Computed values

crystal & space group & method & result \\
\hline
MoGdRa$_{2}$O$_{6}$ & I4/mmm, no. 139 & r2SCAN+U & in-plane (ab) hole effective mass 3.9 m₀; hole effective mass along c 12 m₀ \\
Ca3Sb2 & P-3m1 & r2SCAN+rVV10 & in-plane (ab) hole effective mass 1.1 m₀; hole effective mass along c 0.19 m₀ \\
InAuSe$_{2}$ & P$\bar{4}$2$_{1}$m, no. 113 & r2SCAN+rVV10 & in-plane (ab) hole effective mass 1.2 m₀; hole effective mass along c 0.83 m₀ \\
BiAgCl$_{4}$ & C2/c, no. 15 & r2SCAN+rVV10 & hole mass 7° off the a-axis 6.3 m₀; b-axis hole effective mass 15 m₀; hole effective mass at 7° from the c* axis 16 m₀ \\
PbO & Pmn2$_{1}$, no. 31 & r2SCAN+rVV10 & b-axis hole effective mass 1.3 m₀; hole effective mass along c 2.0 m₀; hole effective mass along the a axis 2.6 m₀ \\
CeKTe$_{4}$ & P4/nbm, no. 125 & r2SCAN+rVV10 & in-plane (ab) hole effective mass 1.1 m₀ \\
UPtBa$_{2}$S$_{6}$ & I4/m, no. 87 & r2SCAN+rVV10 & in-plane (ab) hole effective mass 15 m₀; hole effective mass along c 0.49 m₀ \\
UMg$_{3}$Y$_{2}$N$_{6}$ & C2/m, no. 12 & r2SCAN meta-GGA & hole mass 6° off [10$\bar{1}$] 0.94 m₀; hole mass 9° off [101] 1.9 m₀; b-axis hole effective mass 1.9 m₀ \\
PbGd2F8 & C2/m & r2SCAN meta-GGA & hole mass 3° off [10$\bar{1}$] 4.3 m₀; b-axis hole effective mass 14 m₀; hole effective mass at 25° from the c* axis 14 m₀ \\
PdSe & P42/mbc & r2SCAN meta-GGA & in-plane (ab) hole effective mass 1.6 m₀; hole effective mass along c 1.7 m₀ \\
VCr$_{3}$Mg$_{2}$S$_{8}$ & R$\bar{3}$m, no. 166 & r2SCAN meta-GGA & in-plane (ab) hole effective mass 3.3 m₀; hole effective mass along c 1.4 m₀ \\
Ba2PuO2(AsO4)2 & C2/m & r2SCAN meta-GGA & b-axis hole effective mass 2.8 m₀; hole mass 23° off [101] 15 m₀ \\
AlYSe$_{3}$ & Ama2, no. 40 & r2SCAN+rVV10 & hole effective mass along the a axis 0.90 m₀; b-axis hole effective mass 1.8 m₀; hole effective mass along c 2.5 m₀ \\
C$_{26}$H$_{46}$O$_{4}$ & P$\bar{1}$, no. 2 & r2SCAN+rVV10 & hole mass 2° off the a-axis 5.8 m₀; hole effective mass at 4° from the b axis 42 m₀ \\
CaMnSe$_{2}$O$_{8}$ & R$\bar{3}$, no. 148 & r2SCAN+U & in-plane (ab) hole effective mass 4.3 m₀; hole effective mass along c 20 m₀ \\
AmLaLiSbO$_{6}$ & P$\bar{1}$, no. 2 & r2SCAN meta-GGA & hole effective mass at 4° from the c* axis 8.8 m₀; hole mass 5° off the a-axis 30 m₀ \\